C16 RhZr2, (101) face, 8.4 Å thick film | DFT-r2SCAN | DOS within ~0.2 eV of E_F: 1.159 states/eV per atom
WC-type NbN (space group P-6m2), (11-20) surface, 8.8 Å film | DFT-PBE | DOS within ~0.2 eV of E_F: 0.552 states/eV per atom
nickel(II) selenide (NiSe) (space group P4/nmm, No. 129), nanosheet, 2 layers thick | PBE+D3(BJ) | DOS within ~0.2 eV of E_F: 1.209 states/eV per atom
Fe3Mn2, (100) slab, approximately 10 Å thick, {211} in cubic notation, with chromium replacing the outermost manganese | DFT (LDA) (remark: doubtful) | DOS within ~0.2 eV of E_F: 1.575 states/eV per atom
tantalum metal (Ta) (space group Im-3m, No. 229), (001) face, 11.5 Å thick film | AM05 | DOS within ~0.2 eV of E_F: 1.085 states/eV per atom
lithium iron arsenide (LiFeAs) (space group P4/nmm, No. 129) | DFT-r2SCAN | DOS within ~0.2 eV of E_F: 0.485 states/eV per atom | spin polarization near the Fermi level: 10.44 % | largest local spin magnetic moment μ_spin: 2.270 Bohr magnetons
InTi (space group P4/mmm, No. 123), (110) face, 6.3 Å thick film | DFT-PBE | DOS within ~0.2 eV of E_F: 1.437 states/eV per atom
TaMoC2 (space group Imm2), (100) surface, 8.8 Å film | DFT-PBEsol | DOS within ~0.2 eV of E_F: 0.538 states/eV per atom
FeB-type hafnium monosilicide (space group Pnma, No. 62), (001) face, 10.5 Å thick film | SCAN | DOS within ~0.2 eV of E_F: 0.568 states/eV per atom
TiHfN2 (space group P4/nmm, No. 129), (100) face, 6.3 Å thick film | DFT-PBE | DOS within ~0.2 eV of E_F: 0.554 states/eV per atom
titanium monosilicide (TiSi) (space group Cmmm, No. 65), (010) face, 10.3 Å thick film | DFT-PBE | DOS within ~0.2 eV of E_F: 0.708 states/eV per atom
Ga5N2P2As (space group R3m) | DFT (LDA) | DOS within ~0.2 eV of E_F: 0.061 states/eV per atom
Ag (space group Fm-3m), (110) surface, 4.4 Å film | SCC-DFTB (tight binding) | DOS within ~0.2 eV of E_F: 0.423 states/eV per atom
LaSbTe (space group P4/nmm, No. 129), (001) face, 9.4 Å thick film | DFT (LDA) (remark: doubtful) | DOS within ~0.2 eV of E_F: 0.163 states/eV per atom
Cu2AgNi (space group I-4m2, No. 119), (100) face, 3.7 Å thick film | DFT-PBEsol | DOS within ~0.2 eV of E_F: 0.641 states/eV per atom
iron palladium (FePd) (space group R-3m, No. 166), (11-20) face, 5.4 Å thick film | DFT (LDA) | DOS within ~0.2 eV of E_F: 0.923 states/eV per atom | spin polarization near the Fermi level: -70.38 % | largest local spin magnetic moment μ_spin: 3.145 Bohr magnetons
TiVGe2Si2 (space group F222) | DFT-PBEsol | DOS within ~0.2 eV of E_F: 0.366 states/eV per atom
palladium (Pd), (111) slab, slab thickness of about 9 Å | DFT-PBEsol | DOS within ~0.2 eV of E_F: 2.224 states/eV per atom
MnP-type platinum silicide, (010) face, 3.6 Å thick film | DFT-PBEsol (remark: doubtful) | DOS within ~0.2 eV of E_F: 0.617 states/eV per atom
niobium diselenide (NbSe2) (space group P63/mmc, No. 194), nanosheet, 5 layers thick | PBE+D3(BJ) | DOS within ~0.2 eV of E_F: 0.873 states/eV per atom
MgBC (space group P-6m2, No. 187) | DFT-PBEsol | DOS within ~0.2 eV of E_F: 0.167 states/eV per atom | mean carrier speed at the Fermi energy: 11.38 10⁵ m/s
nickel trialuminide (NiAl3) (space group R-3m, No. 166), (11-20) face, 4.3 Å thick film | DFT-PBE | DOS within ~0.2 eV of E_F: 0.660 states/eV per atom
Cu2Sb-type manganese aluminum germanide (space group P4/nmm, No. 129), (100) face, 7.8 Å thick film | vdW-DF2 | DOS within ~0.2 eV of E_F: 0.624 states/eV per atom | spin polarization near the Fermi level: -6.95 % | largest local spin magnetic moment μ_spin: 2.982 Bohr magnetons
B1 hafnium mononitride, (001) face, 6.8 Å thick film | revPBE | DOS within ~0.2 eV of E_F: 0.252 states/eV per atom
SnTaSe4 (space group P2/m, No. 10), nanosheet, 1L | optB88-vdW | DOS within ~0.2 eV of E_F: 0.451 states/eV per atom
NbWMo2 (space group Cmm2), (010) surface, 4.5 Å film | WC | DOS within ~0.2 eV of E_F: 0.946 states/eV per atom
SbVS4 (space group P2/m, No. 10), nanosheet, 2 layers thick | DFT (LDA) (remark: doubtful) | DOS within ~0.2 eV of E_F: 0.306 states/eV per atom
NbTaC2 (space group C2/m, No. 12), (010) face, 4.7 Å thick film | DFT-r2SCAN | DOS within ~0.2 eV of E_F: 0.550 states/eV per atom
WNb (space group Cmmm, No. 65) | AM05 | DOS within ~0.2 eV of E_F: 0.605 states/eV per atom | mean carrier speed at the Fermi energy: 7.590 10⁵ m/s
CoFe4 (space group I4/mmm, No. 139) | LDA (VWN) | DOS within ~0.2 eV of E_F: 0.715 states/eV per atom | spin polarization near the Fermi level: 16.79 % | largest local spin magnetic moment μ_spin: 2.600 Bohr magnetons
Ru (space group Fm-3m), (111) surface, 8.7 Å film | WC | DOS within ~0.2 eV of E_F: 1.614 states/eV per atom
HfRu, (110) film, about 9 Å thick | vdW-DF-cx | DOS within ~0.2 eV of E_F: 0.615 states/eV per atom